Si: the Si(001) surface with 6 O added, structure 3bacde by r2SCAN → ΔE vs. initial structure -8.34 eV
HfO2: polar orthorhombic HfO2 with 1 O, 1 Y and 2 H added, and 1 Hf removed, in charge state +1, structure d3e246 by r2SCAN → ΔE vs. initial structure -0.34 eV